* Sc2Se3 in C2/m: DFT (PBEsol) bulk modulus 52 GPa
* LuRhF6 in R-3: DFT (PBEsol) (remark: without LO-TO splitting) highest zone-center phonon frequency 620 cm-1
* Pt₂Sc₃Mg₃ in P6̄2m: MS-PBEl volume 20.8 Å³/atom
* Li₂NaS₉ in Imm2: r2SCAN meta-GGA density of states within about 0.4 eV of the Fermi level 0.171 states/eV per atom
* In₃BP₄ in Amm2, at the lattice parameters of Ga₃BP₄: DFT (PBEsol) density of states within about 0.2 eV of the Fermi level 0.045 states/eV per atom
* HgMg₃Te₄ in P4̄3m, uniaxially strained by +3% along [001]: PET-OMat-S (machine-learned potential) (remark: without LO-TO splitting) highest zone-center phonon frequency 259 cm-1
* Sn₇Si in R3m, (112̄0)-plane biaxial strain: +1.5%: MS-PBEl calculated band gap 0.00 eV
* InCu₂Rh in P4/mmm: HSE06 hybrid DFT formation energy -0.28 eV/atom
* Bi₂MgO₄ in C2/m: r2SCAN+D3(BJ)-ATM formation energy -1.75 eV/atom
* LiBaGaBi2 in I-4m2: mTASK calculated band gap 0.00 eV
* PbNiCu₂O₄ in P2/m: HSE06 hybrid DFT (remark: not the ground state) calculated band gap 1.01 eV
* Sc₄GaN₅ in I4/m: SevenNet-l3i5 (machine-learned potential) formation energy -1.56 eV/atom
* Al₂CuTi₂ in I4mm: EAM (force field) volume 16.3 Å³/atom
* ZnHg₂SeTe₂ in Cm: PET-OMat-S (machine-learned potential) shear modulus (Hill average) 16.18 GPa, Young's modulus (Hill average) 42.54 GPa, Poisson's ratio (Hill average) 0.315, longitudinal speed of sound in a polycrystal 2.950 km/s, transverse speed of sound in a polycrystal 1.534 km/s, elastic Debye temperature 160.6 K
* RuAl2 in I4/mmm, -1.5% uniaxial strain along [110]: HSE06 hybrid DFT volume 13.5 Å³/atom
* SnCsFBr₂ in P2₁/m, at 3 GPa: HSE03+SOC lowest optical phonon at the zone centre (negative if imaginary) 38.00 cm⁻¹